1. Cd3 O16 Zn13 in Pmm2, No. 25: PBE0 formation energy -1.43 eV per atom
2. Ca4LaBiTe4 in I4/m: r²SCAN formation energy -1.77 eV per atom
3. Bi1 O6 Sn1 Sr2 in P21/c, No. 14: r²SCAN formation energy -2.20 eV per atom
4. Nb1 S4 Te1 in Cmc21, No. 36: vdW-DF3-opt2 formation energy -0.53 eV per atom
5. Cd1 Te1 in R3m, No. 160: HSE06+D3 formation energy -0.47 eV per atom [experiment: Cd1 Te1 (F-43m): formation enthalpy = -102 kJ/mol, or -0.528 eV/atom (293 K)]
6. Ge2 Mo3 N4 S2 Te6 W2 in P3, No. 143: HSE formation energy -0.38 eV per atom
7. C4 Mg1 N8 Sr2 Zn1 in Pban, No. 50: r2SCANh formation energy -0.66 eV per atom
8. Au6 Pd4 Po4 Te7 in C2/m, No. 12, treated as non-magnetic: r2SCAN+rVV10 formation energy -0.09 eV per atom
9. α-Sr2VO4: SCAN formation energy -3.06 eV per atom
10. Mg1 Mn1 O6 Te1 in P42nm, No. 102: HSE formation energy -1.61 eV per atom
11. Bi3 Lu1 O6 in P31c, No. 159: r²SCAN formation energy -1.73 eV per atom
12. Bi1 F6 Nb1 O1 in Aem2, No. 39: r2SCANh formation energy -2.93 eV per atom
13. La2 Li1 O6 V1 in P-1, No. 2: r²SCAN formation energy -3.25 eV per atom
14. As16 Hg3 Mg1 in P1, No. 1: r²SCAN formation energy -0.04 eV per atom
15. B1 C1 Y1 in Cmcm, No. 63: r²SCAN formation energy -0.56 eV per atom
16. C5 Ti4 V1 in R-3m, No. 166: r²SCAN formation energy -0.90 eV per atom
17. O9 Ta2 V4 in P3c1, No. 158: r2SCANh formation energy -2.84 eV per atom
18. La2 Nb1 O8 Ta1 in Cm, No. 8: r²SCAN formation energy -3.45 eV per atom
19. Mg1 Nd2 O6 Ti1 in P21/c, No. 14: r2SCAN+rVV10 formation energy -3.59 eV per atom
20. Ba4AgAs in R-3m: r2SCAN+rVV10 formation energy -0.58 eV per atom
21. Cu2 Hg1 Si1 Te4 in I-42m, No. 121: HSE06+D3 formation energy -0.16 eV per atom
22. B4 C2 Ni4 Sc1 Zr1 in P4mm, No. 99: r²SCAN formation energy -0.52 eV per atom
23. Al3AsS3 in Cm: r2SCAN+rVV10 formation energy -1.03 eV per atom
24. BiFeO3 in Cm: r2SCAN+U formation energy -1.53 eV per atom